Computed values

When TiTaV2O6 (P1, no. 1) is calculated with r²SCAN+U, the Pugh ratio (K/G) is 2.44, the longitudinal sound velocity is 6.65 km/s, the transverse sound velocity is 3.43 km/s, the Debye velocity is 3.84 km/s, the θ_Debye is 513 K and the κL,min is 1.5 W m-1 K-1.
We ran DFT-r2SCAN on Y2FeCu (Amm2, no. 38) (remark: metallic, and in good metals electrons carry most of the heat) and found that its Pugh ratio (K/G) is 2.29, its longitudinal sound velocity is 4.30 km/s, its transverse sound velocity is 2.26 km/s, its Debye velocity is 2.53 km/s, its θ_Debye is 269 K and its κL,min is 0.63 W m-1 K-1.
We ran r²SCAN+rVV10 on BaLa2Se4 (Cmcm, no. 63) and found that its Pugh ratio (K/G) is 2.36, its longitudinal sound velocity is 3.85 km/s, its transverse sound velocity is 2.00 km/s, its Debye velocity is 2.24 km/s, its θ_Debye is 209 K and its κL,min is 0.43 W m-1 K-1.
We ran r²SCAN+rVV10 on Sr5Bi2Sb2 (Cmce) and found that its Pugh ratio (K/G) is 1.87, its longitudinal sound velocity is 3.24 km/s, its transverse sound velocity is 1.81 km/s, its Debye velocity is 2.02 km/s, its θ_Debye is 182 K and its κL,min is 0.35 W m-1 K-1.
We ran r²SCAN+U on FeV2(PO4)3 (P-1, no. 2) and found that its Pugh ratio (K/G) is 2.82, its longitudinal sound velocity is 7.95 km/s, its transverse sound velocity is 3.90 km/s, its Debye velocity is 4.38 km/s, its θ_Debye is 569 K and its κL,min is 1.7 W m-1 K-1.
When Ti3VN4 (Cmmm, no. 65) is calculated with DFT-r2SCAN (remark: metallic, and in good metals electrons carry most of the heat), the Pugh ratio (K/G) is 1.41, the longitudinal sound velocity is 9.97 km/s, the transverse sound velocity is 6.02 km/s, the Debye velocity is 6.66 km/s, the θ_Debye is 940 K and the κL,min is 2.8 W m-1 K-1.
When La2MnZnAs2O2 (P-4m2) is calculated with DFT-r2SCAN, the Pugh ratio (K/G) is 1.73, the longitudinal sound velocity is 4.60 km/s, the transverse sound velocity is 2.63 km/s, the Debye velocity is 2.92 km/s, the θ_Debye is 325 K and the κL,min is 0.77 W m-1 K-1.
We ran DFT-r2SCAN on Rb5PuO6 (C2/m, no. 12) and found that its Pugh ratio (K/G) is 1.99, its longitudinal sound velocity is 3.39 km/s, its transverse sound velocity is 1.86 km/s, its Debye velocity is 2.07 km/s, its θ_Debye is 226 K and its κL,min is 0.53 W m-1 K-1.
When Cs3AlO3 (P2_1/c, no. 14) is calculated with DFT-r2SCAN, the Pugh ratio (K/G) is 2.53, the longitudinal sound velocity is 2.83 km/s, the transverse sound velocity is 1.44 km/s, the Debye velocity is 1.62 km/s, the θ_Debye is 167 K and the κL,min is 0.39 W m-1 K-1.
When ScZrIn (P6_3/mmc, no. 194) is calculated with DFT-r2SCAN (remark: metallic, and in good metals electrons carry most of the heat), the Pugh ratio (K/G) is 1.81, the longitudinal sound velocity is 4.90 km/s, the transverse sound velocity is 2.76 km/s, the Debye velocity is 3.07 km/s, the θ_Debye is 323 K and the κL,min is 0.72 W m-1 K-1.
We ran DFT-r2SCAN on VNiRuPt (Pmmm) (remark: metallic, and in good metals electrons carry most of the heat) and found that its Pugh ratio (K/G) is 1.69, its longitudinal sound velocity is 5.61 km/s, its transverse sound velocity is 3.23 km/s, its Debye velocity is 3.58 km/s, its θ_Debye is 452 K and its κL,min is 1.2 W m-1 K-1.
When FePt9Ga2 (P4/mmm, no. 123) is calculated with DFT-r2SCAN (remark: metallic, and in good metals electrons carry most of the heat), the Pugh ratio (K/G) is 2.86, the longitudinal sound velocity is 4.43 km/s, the transverse sound velocity is 2.16 km/s, the Debye velocity is 2.43 km/s, the θ_Debye is 294 K and the κL,min is 0.81 W m-1 K-1.